{"formula": "baddeleyite-type HfO2", "case": "(V_O–Ba_Hf) defect complex, at the O site with 3 Hf neighbors (average distance 2.08 Å), spin moment 0 μB in the +2 charge state and 1 μB in the +1 charge state", "xc": "DD-r2SCAN", "remark": "one charge is never the lowest (negative U)", "(+2/+1) thermodynamic transition level above the valence band edge [eV]": 1.45, "(+2/+1) thermodynamic transition level below the conduction band edge [eV]": 5.13}